Formula; Space group; Case; Theory; Remark; Substitution energy [eV]
HfTi3Al2C2; #156; Mg-on-Ti substitution (MgTi) (site 3 of 3), 1-in-12 replacement; GGA-PBEsol; -; 2.5
TiTaMoRu; #216; Sc-on-Ta substitution (ScTa), 1-in-8 replacement; r²SCAN; -; 1.0
HfNi2Si2; #139; Au-on-Hf substitution (AuHf), 1-in-5 replacement; optPBE-vdW; -; 3.6
GeSi3C3Sn; #38; As-on-C substitution (AsC) (4-fold site), 1-in-12 replacement; SevenNet-0 (machine-learned potential); -; 1.0
delafossite YCuO2; #166; Lu-on-Y substitution (LuY), 1-in-7 replacement; SevenNet-0 (machine-learned potential); -; -0.3
PtAuAgZn; P4mm; Ni substituting for Pt, 1 in 8; MACE-MPA-0 (machine-learned potential); -; 0.7
Pt4S3Se3Te2; #1; Ga-on-Pt substitution (GaPt) (next to 5 S and 1 Se), 1-in-8 replacement; HSE06+D3(BJ); doubtful: it includes the strain energy of another functional's geometry; -0.8
Pt2Te3; #12; Ag-on-Pt substitution (AgPt) (next to 6 Te), 1-in-12 replacement; GGA-PBEsol; -; 1.5
beta′-Mg9Si5; -; Al-on-Mg substitution (AlMg) (11-fold site), 1-in-18 replacement; GGA-PBEsol; -; 0.8
NbW6Mo; #65; Hf-on-W substitution (HfW) (site 2 of 3), 1-in-24 replacement; optB88-vdW; doubtful: it includes the strain energy of another functional's geometry; -0.1
Sc2Hf3N4; #164; W-on-Hf substitution (WHf) (3-fold site), 1-in-12 replacement; r²SCAN; -; 1.4
VPd5As; P4/mmm; Zn substituting for Pd (11-fold site), 1 in 20; SevenNet-l3i5 (machine-learned potential); -; 0.1